First-principles data

| Crystal | Space group | Method | Calculated electronic band gap [eV] |
|---|---|---|---|
| Y-Lu-Au compound YLu2Au3 | P4/mmm | WC | 0.00 |